HSE06 on r²SCAN geometries predicts that a Ga atom (bonded to 5 O; to 6 O without the defect; 3.89 Å from the defect) at an O vacancy (charge 0; the missing O was bonded to 2 In and 2 Ga; nearest metals In at 2.0 Å, In at 2.0 Å, Ga at 2.1 Å, Ga at 2.5 Å and Ga at 3.1 Å) in amorphous indium gallium oxide with an atomic In:Ga ratio of 1:5 (remark: such values missed their lab check; a learned potential made the glass) has a ⁷¹Ga C_Q of 11.1 MHz. LAK on r²SCAN geometries gives a Ga atom (bonded to 4 O; 2.41 Å from the defect) at interstitial H (charge -1; as a hydroxyl; nearest metals Ga at 2.4 Å, Zn at 2.5 Å, In at 2.5 Å, Zn at 3.0 Å and In at 3.0 Å) in underdense amorphous InGaZnO4 of density 4.75 g/cm³ (remark: such values missed their lab check; a learned potential made the glass; it may ionize in a larger cell; metals trap two of the electrons, and in HSE06 such forms are almost never as stable as charge +1; the sign means little, as η is near 1) a ⁷¹Ga C_Q of -24.2 MHz. LAK on r²SCAN geometries gives a Ga atom (bonded to 5 O; 3.22 Å from the defect) at an O vacancy holding two H (charge 0; as two H on metals; the missing O was bonded to 1 In and 2 Ga; nearest metals Ga at 1.9 Å, Ga at 2.0 Å, In at 2.2 Å, In at 3.2 Å and Ga at 3.2 Å) in amorphous indium gallium oxide with an atomic In:Ga ratio of 1:1 (remark: such values missed their lab check; a learned potential made the glass; the sign means little, as η is near 1) a ⁷¹Ga C_Q of -19.1 MHz. HSE06 on r²SCAN geometries predicts that a Ga atom (bonded to 5 O; 3.26 Å from the defect) at interstitial H (charge +1; as a hydroxyl; nearest metals Ga at 2.3 Å, Ga at 2.4 Å, Ga at 2.4 Å, Ga at 2.8 Å and Ga at 3.0 Å) in Ga2O3 (amorphous) (remark: such values missed their lab check; a learned potential made the glass) has a ⁷¹Ga C_Q of -13.0 MHz. HSE06 on r²SCAN geometries gives a Ga atom (bonded to 5 O; 3.74 Å from the defect) at an O vacancy holding one H (charge -1; as H on metal; the missing O was bonded to 3 Ga; nearest metals Ga at 1.5 Å, Ga at 1.6 Å, Ga at 2.1 Å, Ga at 2.7 Å and Ga at 3.4 Å) in non-crystalline In–Ga–Zn oxide with [In]:[Ga]:[Zn] = 1:4:1 (remark: such values missed their lab check; a learned potential made the glass; metals trap two of the electrons, and in HSE06 such forms are almost never as stable as charge +1) a ⁷¹Ga C_Q of 16.6 MHz. DFT-r2SCAN predicts that a Ga atom (bonded to 4 O at 1.83 to 1.86 Å) in amorphous gallium zinc oxide with an atomic Ga:Zn ratio of 1:1 (defect-free, melt-quenched sample 1) (remark: such values missed their lab check; a learned potential made the glass) has a ⁷¹Ga C_Q of 10.8 MHz and a quadrupolar asymmetry parameter ηQ of 0.71. HSE06 on r²SCAN geometries gives a Ga atom (neighbours O at 1.85, 1.87, 1.87 and 1.88 Å; nearest metal In at 3.17 Å; 3.57 Å from the defect) at interstitial H (charge +1; as a hydroxyl; nearest metals Ga at 2.3 Å, Ga at 2.3 Å, Zn at 2.4 Å, Zn at 2.5 Å and In at 2.6 Å) in non-crystalline In–Ga–Zn oxide with [In]:[Ga]:[Zn] = 2:2:1 (remark: such values missed their lab check; a learned potential made the glass; includes a lasting rearrangement of the glass) a ⁷¹Ga C_Q of -13.8 MHz and a quadrupolar asymmetry parameter ηQ of 0.63. HSE06 on r²SCAN geometries predicts that a Ga atom (bonded to 4 O; 3.95 Å from the defect) at an O vacancy holding one H (charge +1; as H on metal; the missing O was bonded to 3 Ga; nearest metals Ga at 2.0 Å, Ga at 2.4 Å, Ga at 2.5 Å, Ga at 3.1 Å and Zn at 3.5 Å) in amorphous gallium zinc oxide with an atomic Ga:Zn ratio of 5:1 (remark: such values missed their lab check; a learned potential made the glass) has a ⁷¹Ga C_Q of 16.1 MHz. DFT-r2SCAN gives a Ga atom (neighbours O at 1.81, 1.81 and 1.97 Å; H at 1.58 Å; nearest metal In at 2.91 Å; 1.58 Å from the defect) at an O vacancy holding one H (charge +1; as H on metal; the missing O was bonded to 1 In, 1 Ga and 1 Zn; nearest metals Ga at 2.0 Å, Zn at 2.0 Å, In at 2.2 Å, In at 3.2 Å and In at 3.3 Å) in non-crystalline In–Ga–Zn oxide with [In]:[Ga]:[Zn] = 4:2:3 (remark: such values missed their lab check; a learned potential made the glass; includes a lasting rearrangement of the glass) a ⁷¹Ga C_Q of 27.0 MHz and a quadrupolar asymmetry parameter ηQ of 0.49. DFT-r2SCAN gives a Ga atom (bonded to 4 O; 2.91 Å from the defect) at an O vacancy holding one H (charge -1; as H on metal; the missing O was bonded to 1 In, 1 Ga and 2 Zn; nearest metals Ga at 1.5 Å, Zn at 1.9 Å, Zn at 2.6 Å, In at 2.7 Å and Ga at 3.6 Å) in non-crystalline In–Ga–Zn oxide with [In]:[Ga]:[Zn] = 1:3:2 (remark: such values missed their lab check; a learned potential made the glass; it may ionize in a larger cell; metals trap two of the electrons, and in HSE06 such forms are almost never as stable as charge +1) a ⁷¹Ga C_Q of 15.2 MHz and a quadrupolar asymmetry parameter ηQ of 0.45. r²SCAN with semicore states predicts that a Ga atom (bonded to 4 O at 1.82 to 1.89 Å) in non-crystalline In–Ga–Zn oxide with [In]:[Ga]:[Zn] = 2:1:1 (defect-free, melt-quenched sample 4) (remark: such values missed their lab check; a learned potential made the glass) has a ⁷¹Ga C_Q of 9.8 MHz. HSE06 on r²SCAN geometries gives a Ga atom (bonded to 4 O at 1.80 to 1.90 Å) in non-crystalline In–Ga–Zn oxide with [In]:[Ga]:[Zn] = 1:3:6 (defect-free, melt-quenched sample 4) (remark: such values missed their lab check; a learned potential made the glass) a ⁷¹Ga C_Q of -14.7 MHz.